First-principles data

Compound & System & Method & Remark & Mean effective coordination number of Y & Mean bond length of Y [Å] & Mean Bader charge of Y [e] & Shortest distance from Y to Y [Å] & Shortest distance from Y to O vacancy [Å] & Mean change in the bond vectors far from the dopants [Å] \\
\hline
freestanding (111)-oriented monoclinic HfO₂ (P21/c) thin film with a thickness of 6 cation layers & 2 substitutional Y (Hf site, central layers) and 1 V_O per 49 Å² supercell, clean slab & r2SCAN+rVV10 & not checked against measurements & 6.2 & 2.258 & 2.23 & 3.54 & 1.97 & 0.05 \\